First-principles data

According to LC-ωPBE-D3(BJ)/SMD//B3LYP-D4 with no outer waters, the aqueous equilibrium [SbF3(OH)]⁻ + HF ⇌ [SbF4(H2O)]⁻ (remark: not checked against measurements, and ωB97M-V/SMD's mean absolute error on binding constants is 8.1 log units) has a decimal logarithm of the equilibrium constant K at 25 °C of 3.1.
At the r²SCAN+rVV10 level, a C atom (bonded to 3 H and C) of intact adsorbed acetic acid on a-Al2O3 with OH coverage of 7.2 nm⁻² (adsorbate coverage of 0.90 per nm²) (remark: one small patch, and a learned potential made the glass; the surface is metastable, as it has a lower form) shows a bond distance R(C–H) of 1.09 Å, an internuclear distance of the carbon-carbon bond of 1.49 Å and a z − z(top heavy atom of the adsorbate-free surface) of 1.9 Å.
At the rev-vdW-DF2//r²SCAN+rVV10 level, MoO2Cl2 adsorbed on a full inhibitor layer of ethanol (bound by EtOH → C2H5O* + ½ H2; 6.7 per nm²) on bare TiN(100) (1.78 nm² cell) (remark: not checked against measurements; its electronic state is in doubt; the adsorbed precursor is ionized, so this holds only at about one per cell) shows an adsorption energy of the intact molecule, negative when bound of -0.56 eV.
At the LDA level, m-ZrO2 (space group P21/c) with substitutional La at 12.5% and Ce at 6.25% of cation sites plus charge-compensating vacancies at 3.12% of O sites (zero stress, one Zr26La4Ce2O62 special quasirandom structure (SQS)) (remark: not checked against measurements; the polar phase is strongly distorted) shows an energy difference from the polar Pca2_1 phase, E − E(Pca2_1) of 47.2 meV per formula unit.
At the r2SCAN level, a Ga atom (bonded to 4 O at 1.77 to 1.87 Å) in Ga2O3 in the amorphous state (defect-free quenched configuration #4) (remark: such values missed their lab check; a learned potential made the glass) shows a ⁷¹Ga NMR quadrupolar coupling parameter C_Q of -25.5 MHz and a ηQ of 0.49.
At the PBEsol on r²SCAN geometries level, Ti in solid solution in tungsten disilicide (I4/mmm) (rich limits from the elemental reference phases or the onset of spontaneous vacancy formation, neglecting secondary compound phases) (remark: the same calculation in r2SCAN missed its lab check; may not be converged with the cell's size; this route is in doubt) shows an activation energy for W-vacancy-mediated diffusion at equilibrium under W-rich conditions, referenced to the most stable site of 9.85 eV and an equilibrium activation energy Q for diffusion via W vacancies in the Si-rich limit, measured from its lowest-energy site of 8.52 eV.
At the PBEsol on HSE06 geometries level, a B substitutional on C (BC) in 4H-silicon carbide (P63mc) (4H polytype, charge +1, spin 1, on the quasi-cubic site of C, about Cs symmetry, nucleus: Si with 4 C at 1.88 to 1.90 Å, 3.21 Å from the atom with the most spin) (remark: the ground state is unsure; the isotropic part lacks core polarization) shows an isotropic HFCC of ²⁹Si of 3.48 MHz and a ²⁹Si dipolar hyperfine coupling T (A∥ = a_iso + 2T) of 0.58 MHz.
According to HISS, an O vacancy with added F near the Si4O5N2/Si(001) interface (0.3 angstroms inside the Si4O5N2 (amorphous) from interface 1) (remark: one site in one model; its depth differs with its charge; not checked against measurements) has a binding energy referenced to a single F atom in vacuum (p-type limit with EF at the Si VBM, positive for exothermic binding) of 5.25 eV.
According to r2SCAN, a Ga atom (bonded to 5 O; 3.65 Å from the defect) at an O vacancy (charge +2; the missing O was bonded to 1 In, 2 Ga and 1 Zn; nearest metals Ga at 2.1 Å, In at 2.2 Å, Ga at 2.3 Å, Zn at 2.4 Å and Ga at 3.6 Å) in amorphous InGaZnO4 (cooled at 270 K/ps) (remark: such values missed their lab check; a learned potential made the glass) has a ⁷¹Ga NMR quadrupolar coupling parameter C_Q of -13.0 MHz and a ηQ of 0.39.
At the scalar-relativistic CCSD(T) level, a single gas-phase pair of neutral B and Pt atoms (most stable electronic state found, E = 0 for the dissociated atoms) (remark: not checked against measurements) shows an interaction energy at a separation of 0.2 Å of 6189.4 eV, an interaction energy at a separation of 0.25 Å of 3800.1 eV, an interaction energy at a separation of 0.3 Å of 2493.5 eV, an interaction energy at a separation of 0.35 Å of 1690.9 eV, an interaction energy at a separation of 0.4 Å of 1175.2 eV and an interaction energy at a separation of 0.45 Å of 838.5 eV.
According to scalar-relativistic MP2, a single gas-phase pair of neutral I and Tl atoms (lowest-energy spin-unrestricted solution found) (remark: unlike r2SCAN's) has a net number of unpaired electrons at 0.7 Å of 0.00 and a net number of unpaired electrons at 0.9 Å of 2.
At the r2SCAN level, interstitial Co in amorphous HfO2 (q = 0, average of the lowest-energy sites of the cells) (remark: this method missed its lab check; a learned potential made the glass) shows a minimum interatomic distance to Co of 1.96 Å.
At the r²SCAN+rVV10 level, monoclinic Hf0.5Zr0.5O2, space group P21/c, with Ce substituted on 6.25% of the cation sublattice (polar-phase (001) in-plane lattice, ε∥ = -3%, this phase in its lowest-energy epitaxial orientation, single quasirandom Hf15Zr15Ce2O64 supercell) shows a crystallographic density of 8.224 g/cm^3 and an effective infrared-active mode frequency of 363 cm⁻¹.
According to RPBE on rescaled rev-vdW-DF2 geometries, a layer of atomic F on the W(110) surface (5.3 F atoms/nm²) (remark: the same calculation in rev-vdW-DF2 missed its lab check on pure metals) has a mean adsorption energy per F atom (F taken from gaseous HF minus ½ H2, negative if exothermic) of -0.96 eV.
According to ωB97X-D3(BJ), gaseous BCl3(py)⁺ (doublet, cation of: trichloro(pyridine)boron) has a max. Hirshfeld spin on any one Cl atom of 0.49 and a Hirshfeld spin population on the pyridine ligand of 0.00.
At the rev-vdW-DF2//r²SCAN+rVV10 level, the etch step *Ru + *OH + HCl(g) → *Ru-Cl + H2O(g) (HCl turning OH into H2O; once the site has reacted with 1 HCl) on Ru(0001), with a quarter layer of O in hcp hollows (2×2) (periodic surface cell, 1.01 nm² in area) (remark: not checked against measurements; a better way to the gas may need less) shows a desorption energy of the product molecule of 0.26 eV.
According to B2GP-PLYP-D3(BJ)//ωB97X-D3(BJ), the electron-induced breakup of a free Ti(NH3) molecule into atomic titanium, the NH3⁺ cation and 2 outgoing electrons (remark: not checked against measurements; a ground state's spin is unsure) has a thermodynamic threshold energy at 0 K of 10.66 eV.
According to HSE06 ΔSCF on r²SCAN+rVV10 geometries, a C atom (in C6H14O3V; bonded to H, O and 2 C; one of 2 alike) of the adsorbed product of the step O-H* + VO(OiPr)3 → O-VO(OiPr)2* + iPrOH on α-cristobalite SiO2(101) surface with 4.9 single silanol groups per nm² (adsorbate coverage of 0.61 per nm²) (remark: its lab check passed, but had no case like this; the product may have lower forms) has an EB(C 1s) (adsorbate-free surface E_vac = 0, calibrated to one experimental line) of 292.26 eV.
At the r2SCAN level, N on O's site in amorphous Ga-Zn oxide (Ga:Zn = 1:2) (at an O site originally bonded to Ga at 1.87 Å, Zn at 1.99 Å, Zn at 2.20 Å, Zn at 2.21 Å) (remark: a learned potential made the glass; not checked against measurements, and a related check on crystals missed; one site in one model) shows a (1+/1-) defect level above the top of the valence band of 0.11 eV.
At the harmonic transition-state theory on optB88-vdW//rev-vdW-DF2 level, SiClI* → SiCl* + I* on the Si-terminated tetragonal MoSi2(112) surface (remark: the same calculation in rev-vdW-DF2 missed its lab check on barriers; the surface itself rearranges) shows a common logarithm of the rate constant of the back reaction in s⁻¹ per site, at 300 °C and unit coverages of 9.6.
At the r²SCAN+rVV10 level, the 6-cation-layer unsupported (001) slab of anatase TiO2 (space group I41/amd) (pristine surface) (remark: not checked against measurements) shows an E_surf (mean of both faces) of 1.4 J/m^2 and an absolute electrostatic potential energy difference between the vacuum regions on either side of the slab of 0.00 eV.
At the PBEsol level, La2CCl (R-3m) (cell and coordinates from the r²SCAN meta-GGA) shows a ballistic-limit conductance per cross-sectional area, current crossing the (0001) plane of 0.192 ×10¹⁵ S/m², a ballistic-limit conductance per cross-sectional area, current crossing the (10-10) plane of 0.416 ×10¹⁵ S/m², a ballistic-limit conductance per cross-sectional area, current crossing the (11-20) plane of 0.423 ×10¹⁵ S/m² and a ballistic-limit conductance per cross-sectional area, current crossing the (10-11) plane of 0.412 ×10¹⁵ S/m².
According to LDA on r²SCAN geometries, 1/3[-12-10](10-11) slip in rhenium (P63/mmc) (remark: not checked against measurements) has an unstable stacking fault energy γ_usf with in-plane relaxation also allowed of 1274 mJ/m².
According to ωB97M-V//ωB97X-D3(BJ), gaseous CrO2Br⁻ (triplet, anion of: bromodioxochromium) (remark: the singlet is spin-contaminated, so the true gap is probably about twice this) has a singlet–triplet electronic energy gap (ES − ET) of 0.36 eV.
At the transition-state theory on HSE06-D3(BJ) on r²SCAN+rVV10 geometries level, one F atom on free-standing monolayer h-BN with a four-atom hole (one N and its three neighbours) whose 6 rim atoms are replaced by O (remark: not checked against measurements; rough, by a factor of ten or more; no tunnelling) shows a log₁₀ of the rate in s⁻¹ of crossing the membrane's permeation barrier from the landing site (T = 25 °C) of -11.4 and a log₁₀ of the rate in s⁻¹ of crossing the membrane's permeation barrier from the landing site (T = 400 °C) of 2.5.
At the LDA on r²SCAN+rVV10 geometries level, a slab model of the monoclinic ZrO2 (011) surface (P21/c, free-standing, 8 cation layers) (clean surface, 2×1 supercell) (remark: not checked against measurements) shows an E_surf (mean of both faces) of 1.7 J/m^2, a relative energy ΔE referenced to monoclinic P21/c bulk of 500.0 meV per cation and an absolute electrostatic potential energy difference between the vacuum regions on either side of the slab of 0.00 eV.
According to r²SCAN+rVV10, the reaction Si-Si + NH3 → Si-NH2 + H-Si of one molecule with one Si-Si bond in hydrogenated amorphous silicon, with 10% H (modelled as H12Si108) (at one 2.45 Å bond picked for a low product, with the attacked Si bonded to 1 H and 3 Si, and the leaving Si to 4 Si at angles of 109°, 119° and 122° to the bond, in the product) (remark: a learned potential made the glass) has a Si···Si separation between the attacked centre and the departing atom of 4.02 Å, a distance between the attacked Si and the N of the molecule of 1.73 Å, a separation of the migrating hydrogen from the molecule-derived nitrogen of 4.34 Å and a leaving Si–transferred H separation of 1.49 Å.
At the RPBE ΔSCF on r²SCAN+rVV10 geometries level, a Cl atom (in ClW; bonded to W) of reacted WCl5 (split into ClW (on Mo) and 4 × Cl (on Mo)) on bare Mo(110) (coverage 0.89 per nm²) (remark: not checked against measurements; other products may be lower; a charge-transfer final state, so the main line may lie higher) shows a ΔBE(Cl 2p3/2) vs. Cl bonded to H in HCl(g) (adsorbate-free surface work function Φ added) of -4.54 eV.
According to PBE0-D3(BJ)//ωB97X-D3(BJ), the gas-phase ion-pair formation e⁻ + GeH2(thf) → GeH2⁻ + THF⁺ + e⁻ (thf: tetrahydrofuran) (remark: not checked against measurements) has a thermodynamic threshold energy at 0 K of 8.67 eV.
At the r²SCAN+rVV10 on rev-vdW-DF2 geometries level, an ordered monolayer of the thiol C6H5F9S (R-SH → RS* + ½ H2, R = 1H,1H,2H,2H-perfluorohexyl) on clean Ag(111) (coverage 2.32 molecules nm⁻², 1 per surface cell) (remark: not checked against measurements) shows a work function of the surface without the monolayer of 4.53 eV.
At the r2SCAN level, Si3Ge (P-4m2) with N on 2.08% of the Si sites (7.5×10²⁰ cm⁻³) (ordered alloy, periodic array of neutral dopants, site beside 4 Si, at the undoped r2SCAN lattice, site symmetry m, no spin-orbit coupling) (remark: not checked against measurements) shows a shift due to doping of the lowest-energy minority-spin level arising from the splitting of the valence band maximum (VBM) of -0.134 eV, a minority-spin spectral weight of the lowest level of the split valence band edge of 13 %, a shift of the second-lowest minority-spin VBM-derived level upon doping of -0.081 eV, a minority-spin spectral weight of the second-lowest level of the split valence band edge of 45 %, a shift on doping of the third-lowest level into which the valence band edge splits (minority spin) of 0.005 eV and a spectral weight of the third-lowest level into which the valence band edge splits (minority spin) of 29 %.
At the RPBE//rev-vdW-DF2 level, the reaction CoCp2* → Co(cyclo[CCHCHCHCH])(Cp)* + H* on Co/Si-terminated CoSi(100) shows an intrinsic activation energy of the surface step, from the adsorbed reactant of 0.39 eV and a transition-state energy relative to the gas-phase reactant of 0.10 eV.